Calculated properties

monolayer HfS2 on TaN(110)
functional: r2SCAN+rVV10
work per unit area to rigidly separate the interface: 1.692 J m⁻²
interfacial separation d_int: 2.197 angstrom
WF of the contact: 4.321 eV
vacuum level (VL) shift due to the added sheet: 0.680 eV

orthorhombic Si2N2O (110) with a hexagonal Ti5Si3 (10-10) overlayer
functional: r2SCAN+rVV10
remark: this method failed a lab check: work of separation
work per unit area to separate the interface into two free surfaces: 2.89 J m⁻²

C2/c Ta2O5(100) on R3c BiAlO3(11-20)
functional: r2SCAN+rVV10
smallest cross-interface atomic separation: 1.95 angstrom

orthorhombic KNbO3 (100) with a monoclinic Al2O3 (100) overlayer
functional: r2SCAN+rVV10
work per unit area to separate the interface into two free surfaces: 0.83 J m⁻²
smallest cross-interface atomic separation: 1.95 angstrom
interfacial dipole energy: 2.73 eV